Computed values

Crystal, Symmetry, Functional, Shear modulus of elasticity [GPa], Young's modulus [GPa], ν, Calculated density [g/cm3], Incompressibility K [GPa], Elastic anisotropy index Aᵁ
VBO4, "I-4, #82", r²SCAN, 24.5, 52.3, 0.07, 2.48, 16.4, 2.4
HfTa3V8, "P3m1, #156", r²SCAN, 33.6, 95.4, 0.42, 10.3, 194, 0.24
Sc4Ni2Rh, "R-3m, #166", r²SCAN, 44.9, 117, 0.30, 5.33, 96.7, 1.0
C13H14N2O3S, "P-1, #2", r2SCAN+rVV10, 5.9, 15.5, 0.32, 1.54, 13.1, 2.4
NiSc7Br12, "R-3, #148", r2SCAN+rVV10, 22.0, 53.7, 0.22, 4.28, 32.0, 0.10
Ir2ZnB, "Cmcm, #63", r²SCAN, 94.7, 252, 0.33, 15.7, 240, 1.1
NbIrGe, "Pnma, #62", r²SCAN, 103, 270, 0.31, 12.7, 241, 0.20
Ba3P6O6N8, "P-3, #147", r²SCAN, 58.5, 146, 0.25, 4.43, 92.4, 1.0